First-principles data

We ran HSE06 on HSE06+D3(BJ) geometries on a W atom (bonded to 1 H at 1.69 Å and 5 Se at 2.51 to 2.54 Å; bonded to the added H; 3.1 Å into the monolayer WSe2 from the other interface) at a Se vacancy with added 2 H (charge 0; 2.0 Å into the monolayer WSe2 from the interface) in a stack of HfO₂ (amorphous) on WSe₂ (monolayer) (remark: one small model of the interface) and found that its ground-state intrinsic atomic orbital (IAO) charge on the tungsten atom is 0.26 e.